Task: estimate the GGA-PBEsol result for rutile tin(IV) oxide (P42/mnm).
Answer: ΔE (vs. Cc phase) -433.4 meV atom⁻¹